Calculated properties

* Si(001)-(2×1):H at an in-plane strain of −1.5%, reaction GeH4(g) + H* → GeH3* + H2(g) (exchange with a surface group; the molecule's Ge atom gives one of its own H atoms to the leaving group, and takes the surface's) at a surface Si atom, lateral cell area of 2.29 nm²: ωB97M-V//r2SCAN+rVV10 (remark: not checked against measurements) adsorption energy before reaction (negative if bound) -0.25 eV, ΔE_rxn from the separated reactants to the separated products -0.25 eV, energy of reaction from isolated reactants to adsorbed products, before any product desorbs -0.29 eV, product desorption energy 0.03 eV
* Ge(100)-(2×1), with one H on each dimer atom, etch step (*Ge)2(*GeH)GeH + HCl(g) → (*Ge)2(*GeH)GeCl + H2(g) (HCl replacing H), 1.28 nm² cell: HSE06-D3(BJ)//r2SCAN+rVV10 (remark: not checked against measurements) reactant adsorption energy (negative if bound) -0.25 eV, ΔE (separated reactants → separated products) -0.66 eV, ΔE_rxn from isolated reactants to adsorbed products (before desorption) -0.73 eV, desorption energy of the gas-phase product 0.07 eV
* α-quartz SiO2(0001) with 9.7 geminal silanols per nm², etch step (*O)2SiF2 + HF(g) → (*O)SiF3 + *OH (HF breaking the Si-O back bond, with a neighbouring group of the surface as the proton's relay), 1.44 nm² cell: RPBE//r2SCAN+rVV10 (remark: not checked against measurements) adsorption energy before reaction (negative if bound) -0.22 eV, ΔE_rxn (separated reactants → product) 0.40 eV, energy of reaction at the most stable site found, referenced to the separated reactants 0.10 eV
* fluorinated monoclinic ZrO2(-111), with 18.0 F per nm², etch step *ZrF4 + HCl(g) → *ZrF4-Cl + H (on 1 O) (HCl splitting its H-Cl bond), at a site with one Zr that starts bonded to O at 1.97, O at 1.99, O at 2.24, F at 2.02, F at 2.07, F at 2.16 and F at 2.36 Å, 1.33 nm² cell: r2SCAN+rVV10 (remark: not checked against measurements; the surface is metastable, as it has a lower form) reactant adsorption energy (negative if bound) -0.39 eV
* β-Si3N4(0001) (OH: 6.0 nm⁻², NH: 6.0 nm⁻²), etch step (*N)2(*NH)Si(OH) + HCl(g) → (*N)(*NH)SiCl(OH) + *NH (HCl breaking the Si-N back bond (to *N)), 1.50 nm² slab model: HSE06-D3(BJ)//r2SCAN+rVV10 (remark: not checked against measurements; the surface is metastable, as it has a lower form) reactant adsorption energy (negative if bound) -0.36 eV, ΔE (separated reactants → product) 0.45 eV
* H-covered Si(001)-2×1, reaction GeCl2(g) + H* → GeHCl2* (insertion in a surface bond) at a surface Ge atom next to Si, 2.36 nm² cell: HSE06-D3(BJ)//r2SCAN+rVV10 with a ωB97M-V cluster correction (remark: not checked against measurements) reactant adsorption energy (negative if bound) -0.62 eV, product energy relative to the isolated reactants -1.08 eV